DFT results

Formula  Space group  System  Functional  Remark  Result
ZnPt2In  Cmcm  -  mBEEF  doubtful: it includes the strain energy of another functional's geometry  formation energy from the elements -0.48 eV/atom
NbWTiC3  P3m1  on the lattice of NbWSiC3  PET-MAD-S 1.6 (machine-learned potential)  -  lowest zone-centre optic mode frequency (negative when imaginary) 87.08 1/cm
Y2Fe2CSi2  C2/m  at 1.5 GPa  r²SCAN  -  longest Y–neighbour distance in the first coordination sphere 2.556 Å; volumetric change -1.110 %
ordered IrGa0.2Al0.8  P4/mmm  -  PET-MAD-S 1.6 (machine-learned potential)  without LO-TO splitting  top zone-centre optical mode 434 1/cm